Calculated properties

We ran vdW-DF3-opt2 on ordered InP0.5Sb0.5 in P-4m2 (under an applied pressure of 1.5 GPa) and found that its average Fermi velocity is 9.649 10⁵ m/s.